Calculated properties

r²SCAN+rVV10 predicts that the band of the Si-O stretch of OH bonded to Si (mixed with the motion of the slab's own bonds; bend of OH bonded to Ge; 6 modes per cell) at the reacting site before the step Ge-O-H* + HfCl4 → Ge-O-HfCl3* + HCl (earlier: GeCl4 binds at O-H and loses Cl as HCl, then H2O replaces the grafted group's Cl with OH, releasing HCl (three times)) on alpha-cristobalite SiO2 (101) surface carrying 4.9 × 10¹⁴ single silanols/cm² (computational cell 1.6 nm² in area) (remark: not checked against measurements) has an out-of-plane IR intensity per cell of 480 km/mol.